With r2SCAN-D4/SMD//B3LYP-D4 with 12 explicit outer waters, we obtain for the conversion of aqueous [Ni(H₂O)₆]²⁺ to [Ni(C₂H₄NO₂)(H₂O)₄]⁺ with uptake of one C₂H₄NO₂⁻ and loss of 2 H₂O (ligand, in any protonation state: glycinate) (remark: the same calculation in ωB97M-V/SMD missed its lab check; the method's mean absolute error on like measurements is 1.9 log units) a binding constant expressed as log10 K at 25 °C of 9.2.
Calculations on the aqueous-phase conversion of [CeCl(H₂O)₇]³⁺ to [CeCl₂(H₂O)₆]²⁺ by coordination of Cl⁻ and loss of H₂O with ωB97M-V/SMD//B3LYP-D4 with no outer waters (remark: this method missed its lab check; the method's mean absolute error on like measurements is 8.1 log units) yield a binding constant expressed as log10 K at 25 °C of 10.1 and a ΔG°_rxn(25 °C) of -57.4 kJ mol⁻¹.
With ωB97M-V/SMD//B3LYP-D4 with 12 explicit outer waters, we obtain for the aqueous equilibrium [Fe(H2O)6]³⁺ + C10H12N2O8⁴⁻ ⇌ [Fe(C10H12N2O8)(H2O)]⁻ + 5 H2O (ligand, in any protonation state: ethylenediaminetetraacetate) (remark: this method missed its lab check; the method's mean absolute error on like measurements is 1.8 log units; a ligand is largely a radical, so the oxidation state is only formal) a binding constant expressed as log10 K at 25 °C of 43.6 and a ΔG°_rxn(25 °C) of -249.1 kJ mol⁻¹.
Calculations on [Ru(H₂O)₆]3+ + C₃H₆NO₃- = [Ru(C₃H₆NO₃)(H₂O)₄]2+ + 2 H₂O (aqueous) (ligand, in any protonation state: L-serinate) with PBE0-D3(BJ)/SMD//B3LYP-D4 with no outer waters (remark: the same calculation in ωB97M-V/SMD missed its lab check; the method's mean absolute error on like measurements is 8.8 log units) yield a binding constant expressed as log10 K at 25 °C of 32.2.
With PBE0-D3(BJ)/SMD//B3LYP-D4 with 12 explicit outer waters, we obtain for the reaction [Fe(H₂O)₆]³⁺ + CH₄N₂S ⇌ [Fe(CH₄N₂S)(H₂O)₅]³⁺ + H₂O in aqueous solution (ligand, in any protonation state: thiourea) (remark: the same calculation in ωB97M-V/SMD missed its lab check; the method's mean absolute error on like measurements is 2.2 log units; a structure keeps a stray imaginary mode) a binding constant expressed as log10 K at 25 °C of 0.6.
Calculations on the aqueous equilibrium [Ru(NH2OH)(H2O)5]²⁺ + NH2OH ⇌ [Ru(NH2OH)2(H2O)4]²⁺ + H2O (ligand, in any protonation state: hydroxylamine) with ωB97M-V/SMD//B3LYP-D4 with no outer waters (remark: this method missed its lab check; the method's mean absolute error on like measurements is 8.1 log units) yield a binding constant expressed as log10 K at 25 °C of 8.1 and a ΔG°_rxn(25 °C) of -46.1 kJ mol⁻¹.
Calculations on the aqueous equilibrium [Pb(NH3)2(H2O)2]²⁺ + NH3 ⇌ [Pb(NH3)3(H2O)2]²⁺ with LC-ωPBE-D3(BJ)/SMD//B3LYP-D4 with no outer waters (remark: the same calculation in ωB97M-V/SMD missed its lab check; the method's mean absolute error on like measurements is 8.8 log units) yield a binding constant expressed as log10 K at 25 °C of 2.0.
With LC-ωPBE-D3(BJ)/SMD//B3LYP-D4 with no outer waters, we obtain for the aqueous complexation of [Y(H₂O)₈]³⁺ with the dianion C₄H₄O₆²⁻ yielding [Y(C₄H₄O₆)(H₂O)₅]⁺ plus 3 H₂O (ligand, in any protonation state: L-tartrate) (remark: the same calculation in ωB97M-V/SMD missed its lab check; the method's mean absolute error on like measurements is 8.8 log units) a binding constant expressed as log10 K at 25 °C of 13.2.
Calculations on the reaction [AgCl(H₂O)₂] + Cl⁻ ⇌ [AgCl₂]⁻ + 2 H₂O in aqueous solution with ωB97M-V/SMD//B3LYP-D4 with no outer waters (remark: this method missed its lab check; the method's mean absolute error on like measurements is 8.1 log units) yield a binding constant expressed as log10 K at 25 °C of 10.8 and a ΔG°_rxn(25 °C) of -61.7 kJ mol⁻¹.
With ωB97M-V/SMD//B3LYP-D4 with no outer waters, we obtain for the aqueous equilibrium [SnCl2(H2O)4]²⁺ + Cl⁻ ⇌ [SnCl3(H2O)3]⁺ + H2O (remark: this method missed its lab check; the method's mean absolute error on like measurements is 8.1 log units) a binding constant expressed as log10 K at 25 °C of 17.6 and a ΔG°_rxn(25 °C) of -100.5 kJ mol⁻¹.
Calculations on the conversion of aqueous [Cu(H₂O)₆]²⁺ to [Cu(HS)(H₂O)₄]⁺ with uptake of one HS⁻ and loss of 2 H₂O (ligand, in any protonation state: sulfide) with ωB97M-V/C-PCM//B3LYP-D4 with no outer waters (remark: the same calculation in ωB97M-V/SMD missed its lab check) yield a binding constant expressed as log10 K at 25 °C of 14.3.
With ωB97M-V/SMD//B3LYP-D4 with 12 explicit outer waters, we obtain for the reaction [Bi(H₂O)₈]³⁺ + C₆H₅N₃ ⇌ [Bi(C₆H₅N₃)(H₂O)₇]³⁺ + H₂O in aqueous solution (ligand, in any protonation state: benzotriazole) (remark: this method missed its lab check; the method's mean absolute error on like measurements is 1.8 log units) a binding constant expressed as log10 K at 25 °C of -1.9 and a ΔG°_rxn(25 °C) of 10.9 kJ mol⁻¹.
Calculations on [Ni(H₂O)₆]²⁺ + C₆H₅O⁻ = [Ni(C₆H₅O)(H₂O)₅]⁺ + H₂O (aqueous) (ligand, in any protonation state: phenolate) with ωB97M-V/SMD//B3LYP-D4 with no outer waters (remark: this method missed its lab check; the method's mean absolute error on like measurements is 8.1 log units) yield a binding constant expressed as log10 K at 25 °C of 8.1 and a ΔG°_rxn(25 °C) of -46.3 kJ mol⁻¹.
With LC-ωPBE-D3(BJ)/SMD//B3LYP-D4 with no outer waters, we obtain for the aqueous equilibrium [Cu(SO4)(H2O)5] + SO4²⁻ ⇌ [Cu(SO4)2(H2O)4]²⁻ + H2O (ligand, in any protonation state: sulfate) (remark: the same calculation in ωB97M-V/SMD missed its lab check; the method's mean absolute error on like measurements is 8.8 log units) a binding constant expressed as log10 K at 25 °C of 8.4.
Calculations on the equilibrium [AuCl(H₂O)](aq) + Cl⁻(aq) ⇌ [AuCl₂]⁻(aq) + H₂O with r2SCAN-D4/SMD//B3LYP-D4 with 12 explicit outer waters (remark: the same calculation in ωB97M-V/SMD missed its lab check; the method's mean absolute error on like measurements is 1.9 log units) yield a binding constant expressed as log10 K at 25 °C of 5.3.
With ωB97M-V/SMD//B3LYP-D4 with 12 explicit outer waters, we obtain for the conversion of aqueous [Hg(H₂O)₆]²⁺ to [Hg(C₃H₄N₂)(OH)(H₂O)₂]⁺ with uptake of one C₃H₃N₂⁻ and loss of 3 H₂O (ligand, in any protonation state: imidazole) (remark: this method missed its lab check; the method's mean absolute error on like measurements is 1.8 log units) a binding constant expressed as log10 K at 25 °C of 19.1 and a ΔG°_rxn(25 °C) of -109.2 kJ mol⁻¹.
With ωB97M-V/SMD//B3LYP-D4 with 12 explicit outer waters, we obtain for the substitution of F⁻ for H₂O in [ScF₂(H₂O)₄]⁺ to form [ScF₃(H₂O)₃] in aqueous solution (remark: this method missed its lab check; the method's mean absolute error on like measurements is 1.8 log units) a binding constant expressed as log10 K at 25 °C of 1.4 and a ΔG°_rxn(25 °C) of -8.2 kJ mol⁻¹.
Calculations on the aqueous equilibrium [Co(H2O)6]³⁺ + C6H5N3 ⇌ [Co(C6H5N3)(H2O)5]³⁺ + H2O (ligand, in any protonation state: benzotriazole) with PBE0-D3(BJ)/SMD//B3LYP-D4 with no outer waters (remark: the same calculation in ωB97M-V/SMD missed its lab check; the method's mean absolute error on like measurements is 8.8 log units) yield a binding constant expressed as log10 K at 25 °C of 6.5.
With ωB97M-V/C-PCM//B3LYP-D4 with no outer waters, we obtain for the aqueous equilibrium [InCl3(H2O)3] + Cl⁻ ⇌ [InCl4(H2O)2]⁻ + H2O (remark: the same calculation in ωB97M-V/SMD missed its lab check) a binding constant expressed as log10 K at 25 °C of 7.0.
Calculations on the aqueous equilibrium [FeCl3(H2O)2]⁻ + Cl⁻ ⇌ [FeCl4]²⁻ + 2 H2O with r2SCAN-D4/SMD//B3LYP-D4 with no outer waters (remark: the same calculation in ωB97M-V/SMD missed its lab check; the method's mean absolute error on like measurements is 8.8 log units) yield a binding constant expressed as log10 K at 25 °C of 5.9.
With ωB97M-V/C-PCM//B3LYP-D4 with no outer waters, we obtain for the aqueous equilibrium [In(H2O)6]³⁺ + C3H5O3⁻ ⇌ [In(C3H5O3)(H2O)4]²⁺ + 2 H2O (ligand, in any protonation state: L-lactate) (remark: the same calculation in ωB97M-V/SMD missed its lab check) a binding constant expressed as log10 K at 25 °C of 15.4.
Calculations on the aqueous equilibrium [Ru(H2O)6]³⁺ + C10H12N2O8⁴⁻ ⇌ [Ru(C10H12N2O8)(H2O)]⁻ + 5 H2O (ligand, in any protonation state: ethylenediaminetetraacetate) with ωB97M-V/SMD//B3LYP-D4 with no outer waters (remark: this method missed its lab check; the method's mean absolute error on like measurements is 8.1 log units) yield a binding constant expressed as log10 K at 25 °C of 74.4 and a ΔG°_rxn(25 °C) of -424.5 kJ mol⁻¹.
With ωB97M-V/SMD//B3LYP-D4 with no outer waters, we obtain for the aqueous equilibrium [Ce(H2O)9]⁴⁺ + H2PO4⁻ ⇌ [Ce(H2PO4)(H2O)8]³⁺ + H2O (ligand, in any protonation state: phosphate) (remark: this method missed its lab check; the method's mean absolute error on like measurements is 8.1 log units) a binding constant expressed as log10 K at 25 °C of 11.5 and a ΔG°_rxn(25 °C) of -65.9 kJ mol⁻¹.
With DLPNO-CCSD(T)/CBS//B3LYP-D4 plus ωB97M-V/SMD solvation with no outer waters, we obtain for the aqueous equilibrium [In(H2O)6]³⁺ + H2PO4⁻ ⇌ [In(H2PO4)(H2O)5]²⁺ + H2O (ligand, in any protonation state: phosphate) (remark: the same calculation in ωB97M-V/SMD missed its lab check; the method's mean absolute error on like measurements is 9.5 log units) a binding constant expressed as log10 K at 25 °C of 10.0.
With PBE0-D3(BJ)/SMD//B3LYP-D4 with 12 explicit outer waters, we obtain for the ligand exchange [Co(H₂O)₆]²⁺ + C₃H₅NO₂S²⁻ ⇄ [Co(C₃H₅NO₂S)(H₂O)₃]⁰ + 3 H₂O in aqueous medium (ligand, in any protonation state: L-cysteinate) (remark: the same calculation in ωB97M-V/SMD missed its lab check; the method's mean absolute error on like measurements is 2.2 log units) a binding constant expressed as log10 K at 25 °C of 14.1.
With PBE0-D3(BJ)/SMD//B3LYP-D4 with no outer waters, we obtain for the aqueous equilibrium [Zn(H2O)6]²⁺ + Cl⁻ ⇌ [ZnCl(H2O)5]⁺ + H2O (remark: the same calculation in ωB97M-V/SMD missed its lab check; the method's mean absolute error on like measurements is 8.8 log units) a binding constant expressed as log10 K at 25 °C of 8.6.
With r2SCAN-D4/SMD//B3LYP-D4 with 12 explicit outer waters, we obtain for the displacement of one H₂O from aqueous [Au(H₂O)₄]³⁺ by SO₄²⁻ to form [Au(SO₄)(H₂O)₃]⁺ (ligand, in any protonation state: sulfate) (remark: the same calculation in ωB97M-V/SMD missed its lab check; the method's mean absolute error on like measurements is 1.9 log units) a binding constant expressed as log10 K at 25 °C of 9.7.
With PBE0-D3(BJ)/SMD//B3LYP-D4 with 12 explicit outer waters, we obtain for the ligand exchange [Cu(H₂O)₆]²⁺ + C₇H₄O₃²⁻ ⇄ [Cu(C₇H₄O₃)(H₂O)₄]⁰ + 2 H₂O in aqueous medium (ligand, in any protonation state: salicylate) (remark: the same calculation in ωB97M-V/SMD missed its lab check; the method's mean absolute error on like measurements is 2.2 log units) a binding constant expressed as log10 K at 25 °C of 14.8.
Calculations on the aqueous equilibrium [Sn(H2O)5]²⁺ + C2H4NO2⁻ ⇌ [Sn(C2H4NO2)(H2O)2]⁺ + 3 H2O (ligand, in any protonation state: glycinate) with r2SCAN-D4/SMD//B3LYP-D4 with no outer waters (remark: the same calculation in ωB97M-V/SMD missed its lab check; the method's mean absolute error on like measurements is 8.8 log units) yield a binding constant expressed as log10 K at 25 °C of 17.4.
With LC-ωPBE-D3(BJ)/SMD//B3LYP-D4 with no outer waters, we obtain for the aqueous equilibrium [Hf(H2O)8]⁴⁺ + Cl⁻ ⇌ [HfCl(H2O)7]³⁺ + H2O (remark: the same calculation in ωB97M-V/SMD missed its lab check; the method's mean absolute error on like measurements is 8.8 log units) a binding constant expressed as log10 K at 25 °C of 8.6.
With r2SCAN-D4/SMD//B3LYP-D4 with no outer waters, we obtain for the displacement of one H₂O from aqueous [In(H₂O)₆]³⁺ by CO₃²⁻ to form [In(HCO₃)(OH)(H₂O)₄]⁺ (ligand, in any protonation state: carbonate) (remark: the same calculation in ωB97M-V/SMD missed its lab check; the method's mean absolute error on like measurements is 8.8 log units) a binding constant expressed as log10 K at 25 °C of 29.1.
Calculations on the aqueous complexation of [Ga(H₂O)₆]³⁺ with the dianion C₂H₂O₂S²⁻ yielding [Ga(C₂H₂O₂S)(H₂O)₄]⁺ plus 2 H₂O (ligand, in any protonation state: thioglycolate) with ωB97M-V/SMD//B3LYP-D4 with no outer waters (remark: this method missed its lab check; the method's mean absolute error on like measurements is 8.1 log units) yield a binding constant expressed as log10 K at 25 °C of 36.1 and a ΔG°_rxn(25 °C) of -205.9 kJ mol⁻¹.